Computed values

Compound; Case; Functional; Result
GaN model cluster GaF₂(H₂O)-NHGa(OH)₂(H₂O) at the second transition state of its gallium–nitrogen bond scission by H₃PO₄ in aqueous medium; "3 further explicit waters, etchant at 1 mol/L, a path on which the metal first binds the new group; at this point: Ga-N breaks and 2 H transfers"; B3LYP-D4/C-PCM; "gallium–nitrogen separation along the bond to the leaving group 2.863 Å; imaginary frequency magnitude 193 1/cm"
first transition state of Ga-N bond breaking in the wet etching of GaN by aqueous HF₂⁻ (cluster model Ga(OH)F(H₂O)-NHGa(OH)₂(H₂O)); "3 further explicit waters, etchant at 1 mol/L, a path on which the metal first binds the new group; at this point: Ga-F forms"; B3LYP-D4/C-PCM; "gallium–nitrogen separation along the bond to the leaving group 1.965 Å; imaginary frequency magnitude 58 1/cm; forming Ga–F bond distance 2.706 Å; angle of the bond being formed to the leaving-group bond 74 degrees"